Simulation summary

regular Hf-O bond near the a-HfO₂/a-In₂O₃ interface, 2.0 Å into the amorphous HfO2 from interface 1, total charge 0, reaction: Hf-O + H2 → Hf-H + H-O by r²SCAN+rVV10 + transition-state theory with a kT/h prefactor (remark: one path at one site in one model; may include a change elsewhere in the stack; not checked against measurements) => log10 kf (kf in s⁻¹, ZPE-corrected) at 125 °C 3.3, log10 kf (kf in s⁻¹, ZPE-corrected) at 400 °C 7.5, log10 of the backward rate constant in s⁻¹, including ZPE correction, at 125 °C 7.9, log10 of the backward rate constant in s⁻¹, including ZPE correction, at 400 °C 10.2
oxygen vacancy near the a-Al₂O₃/a-InGaZn₄O₇ interface, 0.4 Å into the amorphous Al2O3 from interface 2, total charge +1, reaction: H in the O vacancy → the vacancy + H on a nearby anion by r²SCAN + transition-state theory with a kT/h prefactor (remark: one path at one site in one model; not checked against measurements) => log10 kf (kf in s⁻¹, ZPE-corrected) at 125 °C -2.9, log10 kf (kf in s⁻¹, ZPE-corrected) at 400 °C 3.8, log10 of the backward rate constant in s⁻¹, including ZPE correction, at 125 °C 7.1, log10 of the backward rate constant in s⁻¹, including ZPE correction, at 400 °C 9.7
a Si dangling bond (backed by three O) near the interface of SiO2 on Si0.75Ge0.25(001) strained to Si, 3.6 Å into the amorphous SiO2 from interface 2, total charge 0, reaction: Si-F + H2O → Si-OH + HF by HSE06 + transition-state theory with a kT/h prefactor (remark: one path at one site in one model; not checked against measurements) => log10 kf (kf in s⁻¹, ZPE-corrected) at 125 °C -1.7, log10 kf (kf in s⁻¹, ZPE-corrected) at 400 °C 4.5
N(Si)2 dangling-bond defect near the Si(001)/Si₃N₄ interface, 3.3 Å into the amorphous Si3N4 from interface 1, total charge 0, reaction: N-H + H′2 → N-H′ + HH′ by r²SCAN + transition-state theory with a kT/h prefactor (remark: one path at one site in one model; not checked against measurements) => log10 kf (kf in s⁻¹, ZPE-corrected) at 125 °C -22.2, log10 kf (kf in s⁻¹, ZPE-corrected) at 400 °C -7.7, log10 of the backward rate constant in s⁻¹, including ZPE correction, at 125 °C -26.3, log10 of the backward rate constant in s⁻¹, including ZPE correction, at 400 °C -10.1
near-interface trivalent silicon (two Si back bonds, one O back bond), HfO₂/SiO₂ bilayer on Si(001), 0.6 Å into the Si from interface 1, the upper (001) face of Si against SiO2, total charge 0, reaction: Si-H → H in one of that atom's back bonds by HISS + transition-state theory with a kT/h prefactor (remark: one path at one site in one model; the same calculation in HSE06 missed its lab check) => log10 kf (kf in s⁻¹, ZPE-corrected) at 125 °C -17.0, log10 kf (kf in s⁻¹, ZPE-corrected) at 400 °C -4.6
regular O atom near the a-SiO₂/a-InGaZnO₄ interface, 3.3 Å into the amorphous InGaZnO4 from interface 1, total charge +1, reaction: O-H → H on another O, sought towards the channel's middle by r²SCAN + transition-state theory with a kT/h prefactor (remark: one path at one site in one model; not checked against measurements) => log10 kf (kf in s⁻¹, ZPE-corrected) at 125 °C 9.5, log10 kf (kf in s⁻¹, ZPE-corrected) at 400 °C 11.1
Si_2O≡Si dangling bond near the Si(001)/HfO₂ interface, 0.6 Å into the Si from interface 2, the lower (001) face of Si against HfO2, total charge +1, reaction: Si-H + H in a bond of the channel → bare Si + H2 by HSE06 + transition-state theory with a kT/h prefactor (remark: one path at one site in one model; this method missed its lab check) => log10 kf (kf in s⁻¹, ZPE-corrected) at 125 °C 0.3, log10 kf (kf in s⁻¹, ZPE-corrected) at 400 °C 5.7, log10 of the backward rate constant in s⁻¹, including ZPE correction, at 125 °C 3.9, log10 of the backward rate constant in s⁻¹, including ZPE correction, at 400 °C 7.8
a Si dangling bond (backed by three C) near the interface of nitrided SiO2 on the polar faces of 4H-SiC, 0.7 Å into the 4H-SiC from interface 1, the Si face, (0001), of 4H-SiC against nitrided SiO2, total charge 0, reaction: Si• + H2 → Si-H + H by LC-ωPBE + transition-state theory with a kT/h prefactor (remark: one path at one site in one model; the same calculation in HSE06 missed its lab check) => log10 kf (kf in s⁻¹, ZPE-corrected) at 125 °C 6.9, log10 kf (kf in s⁻¹, ZPE-corrected) at 400 °C 9.6
near-interfacial N-centered dangling bond in Al₂O₃-on-Al₀.₂₅Ga₀.₇₅N(0001) (back-bond atoms: 2 Ga, 1 Al), 1.1 Å into the Al0.25Ga0.75N from interface 2, the N face, (000-1), of Al0.25Ga0.75N against Al2O3, total charge 0, reaction: N-H + H′2 → N-H′ + HH′ by RPBE + transition-state theory with a kT/h prefactor (remark: one path at one site in one model; not checked against measurements) => log10 kf (kf in s⁻¹, ZPE-corrected) at 125 °C -15.9, log10 kf (kf in s⁻¹, ZPE-corrected) at 400 °C -3.9, log10 of the backward rate constant in s⁻¹, including ZPE correction, at 125 °C -16.0, log10 of the backward rate constant in s⁻¹, including ZPE correction, at 400 °C -3.9
regular Ga-O bond near the a-Al₂O₃/a-InGaZnO₄ interface, 2.3 Å into the amorphous InGaZnO4 from interface 1, total charge 0, reaction: among the atoms of Ga-O + HF, a step that breaks Ga-O and O-H and forms O-H by HISS + transition-state theory with a kT/h prefactor (remark: one path at one site in one model; a more direct path may be much lower; not checked against measurements) => log10 kf (kf in s⁻¹, ZPE-corrected) at 125 °C 8.6, log10 kf (kf in s⁻¹, ZPE-corrected) at 400 °C 10.6, log10 of the backward rate constant in s⁻¹, including ZPE correction, at 125 °C 4.2, log10 of the backward rate constant in s⁻¹, including ZPE correction, at 400 °C 8.0
an O vacancy near the interface of amorphous HfO2 on amorphous Al2O3, 1.9 Å into the amorphous HfO2 from interface 1, total charge +1, reaction: H in the O vacancy → the vacancy + H on a nearby anion by r²SCAN + transition-state theory with a kT/h prefactor (remark: one path at one site in one model; not checked against measurements) => log10 kf (kf in s⁻¹, ZPE-corrected) at 125 °C -28.3, log10 kf (kf in s⁻¹, ZPE-corrected) at 400 °C -11.3, log10 of the backward rate constant in s⁻¹, including ZPE correction, at 125 °C 9.9, log10 of the backward rate constant in s⁻¹, including ZPE correction, at 400 °C 11.4
O vacancy near the interface of monoclinic HfO₂ with its (001) face on amorphous SiO₂, 0.2 Å into the monoclinic HfO2 from interface 1, total charge +1, reaction: H in the O vacancy → the vacancy + H on a nearby anion by r²SCAN + transition-state theory with a kT/h prefactor (remark: one path at one site in one model; a route with other bond changes is lower; not checked against measurements) => log10 kf (kf in s⁻¹, ZPE-corrected) at 125 °C -14.0, log10 kf (kf in s⁻¹, ZPE-corrected) at 400 °C -2.7, log10 of the backward rate constant in s⁻¹, including ZPE correction, at 125 °C 7.4, log10 of the backward rate constant in s⁻¹, including ZPE correction, at 400 °C 9.9